First-principles data

* RuIr5 (Cmmm), (100) surface, 5.7 Å film: GGA-PBEsol D(E) averaged from about 0.2 eV below to about 0.2 eV above E<sub>F</sub> 1.163 states/eV per atom
* Sr<sub>2</sub>Au<sub>2</sub>Al (Fdd2, orthorhombic), (100) slab, thickness t = 8.1 Å: HSEsol D(E) averaged from about 0.2 eV below to about 0.2 eV above E<sub>F</sub> 0.412 states/eV per atom
* CrNi<sub>5</sub> (P-62m, hexagonal): HISS D(E) averaged from about 0.2 eV below to about 0.2 eV above E<sub>F</sub> 0.337 states/eV per atom, spin polarization near the Fermi level -26.16 %, highest spin moment of any atom 3.380 μB
* RhCo (C2/m, monoclinic), (001) slab, thickness t = 4.3 Å: GGA-PBEsol D(E) averaged from about 0.2 eV below to about 0.2 eV above E<sub>F</sub> 1.638 states/eV per atom, spin polarization near the Fermi level -31.56 %, highest spin moment of any atom 1.881 μB
* TaNb<sub>2</sub>W<sub>2</sub>Mo (Cmmm, orthorhombic), (100) slab, thickness t = 9.6 Å: r²SCAN D(E) averaged from about 0.2 eV below to about 0.2 eV above E<sub>F</sub> 1.176 states/eV per atom
* BaSrIn, (110) surface slab, ~14 Å thick, outermost Ba replaced by Ca: r²SCAN D(E) averaged from about 0.2 eV below to about 0.2 eV above E<sub>F</sub> 1.401 states/eV per atom
* Sc<sub>2</sub>MnFeCGe<sub>2</sub> (Cm, monoclinic), (010) slab, thickness t = 7.3 Å: BLYP D(E) averaged from about 0.2 eV below to about 0.2 eV above E<sub>F</sub> 0.759 states/eV per atom, spin polarization near the Fermi level -3.63 %, highest spin moment of any atom 2.332 μB
* LaRu<sub>2</sub>B<sub>2</sub>, (010) surface slab, ~9 Å thick, outermost La replaced by Ce: GGA-PBEsol D(E) averaged from about 0.2 eV below to about 0.2 eV above E<sub>F</sub> 1.342 states/eV per atom, spin polarization near the Fermi level 44.57 %, highest spin moment of any atom 0.465 μB
* W<sub>4</sub>Ir<sub>5</sub>Zn (P4/mmm, tetragonal), (110) slab, thickness t = 7.8 Å: r2SCAN+SOC D(E) averaged from about 0.2 eV below to about 0.2 eV above E<sub>F</sub> 0.792 states/eV per atom
* Zr3PtNi2Zn3 (P-62m), (10-10) surface, 12.0 Å film: GGA-PBEsol D(E) averaged from about 0.2 eV below to about 0.2 eV above E<sub>F</sub> 0.795 states/eV per atom
* Ti4MoIr5 (P4/mmm), (110) surface, 8.1 Å film: GGA-PBEsol D(E) averaged from about 0.2 eV below to about 0.2 eV above E<sub>F</sub> 0.952 states/eV per atom
* Ba<sub>3</sub>Al<sub>2</sub>Sn<sub>2</sub>, (100) surface slab, ~11 Å thick, outermost Al replaced by Ga: GGA-PBEsol D(E) averaged from about 0.2 eV below to about 0.2 eV above E<sub>F</sub> 0.990 states/eV per atom
* ordered Sr<sub>1.5</sub>Ca<sub>0.5</sub>Zn (P4/mmm, tetragonal), (110) slab, thickness t = 8.2 Å: HSE12s (remark: doubtful) D(E) averaged from about 0.2 eV below to about 0.2 eV above E<sub>F</sub> 0.864 states/eV per atom
* Mg<sub>3</sub>Sc<sub>4</sub>Hf (P4/mmm, tetragonal), (110) slab, thickness t = 6.8 Å: optB88-vdW D(E) averaged from about 0.2 eV below to about 0.2 eV above E<sub>F</sub> 1.501 states/eV per atom
* YRhBi<sub>2</sub> (P4/nmm, tetragonal), (100) slab, thickness t = 11.3 Å: r2SCAN+SOC (remark: doubtful) D(E) averaged from about 0.2 eV below to about 0.2 eV above E<sub>F</sub> 0.629 states/eV per atom
* MoNiAs (P-62m, hexagonal), (10-10) slab, thickness t = 10.3 Å: GGA-PBEsol D(E) averaged from about 0.2 eV below to about 0.2 eV above E<sub>F</sub> 0.728 states/eV per atom